First-principles data

Formula & Symmetry & System & Theory & Remark & Result \\
\hline
trigonal Zn2Au2LaCd & #164 & ε_[11-20] = +1.5%, uniaxial & HSE06 & - & DOS near EF (about ±0.2 eV) 0.438 states/eV per atom; E_strained − E_unstrained 1.416 meV/atom; axial stress under uniaxial loading (tensile positive) 1.360 GPa \\
hexagonal AuMgAs & #194 & - & r2SCAN & doubtful & DOS near EF (about ±0.2 eV) 0.219 states/eV per atom \\
rhombohedral Ge3Bi2Te6 & #160 & - & rVV10 & - & DOS near EF (about ±0.4 eV) 0.243 states/eV per atom \\
monoclinic Mg3Au8 & #12 & - & HSE06 & - & formation energy per atom -0.43 eV/atom \\
monoclinic TiHfS4 & #12 & - & HSE06+D3(BJ) & - & calculated energy gap 1.13 eV \\
monoclinic SnW2S5Te & #8 & - & PET-MAD-S 1.6+D3(BJ) (machine-learned potential) & doubtful: it relaxed to a cell whose proportions differ from the given one's by over 8%; without LO-TO splitting & highest optical phonon frequency at Γ 420 cm⁻¹ \\
cubic Zn2AgTi & #225 & - & HSE12 & - & B0 111 GPa \\
monoclinic ZrCu2BeS4 & #5 & - & HSE06 & - & V/N 18.7 Å^3/atom \\
tetragonal Ag5MgSr & #119 & - & PBEsol & - & C33 129.0 GPa; C44 21.93 GPa; VRH Poisson's ratio 0.340; vL (polycrystal) 3.698 km/s; polycrystalline transverse sound velocity 1.820 km/s; Debye temperature ΘD from the average sound velocity 224.2 K \\
monoclinic Ge2SeTe & #8 & - & HSE06 & - & calculated Eg^dir 1.259 eV; harmonic average of the effective mass of holes over crystal directions 0.438 m_e; median photon energy hν for optical transitions 3.233 eV \\
trigonal MoVSnS6 & #156 & at 3 GPa & rev-vdW-DF2 & - & V/N 18.0 Å^3/atom \\
tetragonal potassium hexaiodotellurate & #87 & - & HSE06 & - & calculated Eg^dir 2.511 eV \\